Computed values

Crystal  Case  Theory  Remark  Result
pristine Ru(0001)  reaction Ru(tmm)(CO)3 → C7H5O3Ru* + H* (by C-H scission; Ru(tmm)(CO)3 = tricarbonyl(trimethylenemethane)ruthenium) at a full inhibitor layer of benzenethiol (bound by PhSH → C6H5S* + ½ H2; 1.9 per nm²), cell footprint 1.57 nm²  r2SCAN+rVV10  the inhibitors move aside, over an unknown barrier  reacting C···H separation at the transition state 1.50 Å; reacting H···Ru separation at the transition state 1.66 Å; reacting C···Ru separation at the transition state 2.14 Å
hydroxylated α-cristobalite SiO2(101) (4.9 single silanols/nm²)  MoCl5 adsorbed on a full inhibitor layer of (dimethylamino)trimethylsilane (bound by SiMe3(NMe2) + H* → SiC3H9* + C2H7N; 2.5 per nm²), less one molecule per cell,, cell footprint 1.63 nm²  transition-state theory on optB88-vdW//r2SCAN+rVV10  not checked against measurements; with estimated vibrations  Arrhenius E_a for molecular desorption at 400 °C 0.83 eV; log10 of the rate constant for non-dissociative desorption in s⁻¹ at 250 °C 8.5; log10 of the rate constant for non-dissociative desorption in s⁻¹ at 400 °C 10.3; log10 of the rate constant for non-dissociative desorption in s⁻¹ at 550 °C 11.4
OH-covered m-HfO2(-111) (terminal hydroxyls: 2.3 nm⁻², bridging hydroxyls: 2.3 nm⁻²)  reaction Hf(NEtMe)4 → Hf(NEtMe)3* + NEtMe* (with further changes of bonds; Hf(NEtMe)4 = tetrakis(ethylmethylamido)hafnium), cell footprint 1.31 nm²  ωB97M-V//r2SCAN+rVV10  r2SCAN+rVV10 missed its lab check on barriers; crowded by its periodic images  activation barrier relative to the adsorbed state 0.75 eV; apparent barrier (transition state vs. separated reactants) -2.02 eV
clean TiN(100) surface  reaction Ru(EtCp)(NC4H4) → Ru(EtCp)* + NC4H4* (Ru(EtCp)(NC4H4) = (ethylcyclopentadienyl)(pyrrolyl)ruthenium), cell footprint 1.16 nm²  RPBE//r2SCAN+rVV10  r2SCAN+rVV10 missed its lab check on barriers; a higher saddle may lie on the way; an approximate top, which may be no true saddle  apparent barrier (transition state vs. separated reactants) 1.54 eV
bare W(110)  reaction MoF6 → MoF5* + F* at a full inhibitor layer of ethanol (bound by EtOH → C2H5O* + ½ H2; 6.7 per nm²), 1.48 nm² cell  optB88-vdW//r2SCAN+rVV10  not checked against measurements  E(adsorbed products) − E(separated reactants) -2.30 eV
native oxide of molybdenum, modeled as amorphous MoO3 with 4.1 OH per nm²  tricarbonyl(trimethylenemethane)ruthenium adsorbed on a full inhibitor layer of pyridine (bound by pyridine → C5H4N* + H*; 2.0 per nm²), cell footprint 1.46 nm²  transition-state theory on r2SCAN+rVV10  not checked against measurements; a structure isn't fully relaxed; one patch of a glass that a learned potential made; with estimated vibrations  Arrhenius E_a for molecular desorption at 250 °C 0.77 eV; log₁₀ of the Arrhenius prefactor for desorption of the intact molecule, in s⁻¹, at 250 °C 17.6; log10 of the rate constant for non-dissociative desorption in s⁻¹ at 150 °C 8.3; log10 of the rate constant for non-dissociative desorption in s⁻¹ at 250 °C 10.1; log10 of the rate constant for non-dissociative desorption in s⁻¹ at 350 °C 11.3
pristine Cu(111)  reaction RuO4 → RuO4* (between the inhibitors) at a full inhibitor layer of thiophene (bound by thiophene → C4H3S* + ½ H2; 4.7 per nm²), cell footprint 1.48 nm²  optB88-vdW//r2SCAN+rVV10  not checked against measurements; the inhibitors move aside, over an unknown barrier; the top may be a constrained point on the way into the layer  apparent barrier (transition state vs. separated reactants) -0.41 eV
pristine Mo(110)  reaction [O]* + Mo(CO)6 → [O]Mo(CO)5* + CO at a full inhibitor layer of acetic acid (bound by AcOH → C2H3O* + O* + ½ H2; 3.9 per nm²), cell footprint 1.54 nm²  r2SCAN+rVV10  not checked against measurements  E(adsorbed products) − E(separated reactants) -0.82 eV; reaction energy including product desorption, relative to the separated reactants 0.40 eV
amorphous Al2O3 with 7.2 OH per nm²  reaction C7H5O2* + H* → PhCOOH at a full inhibitor layer of benzoic acid (bound by PhCOOH + OH* → C7H5O2* + H2O; 4.5 per nm²), 1.11 nm² cell  r2SCAN+rVV10  this method missed its lab check on layers' densities and losses; one patch of a glass that a learned potential made; the saddle may be that of another motion; the slab has a lower form  activation energy 1.22 eV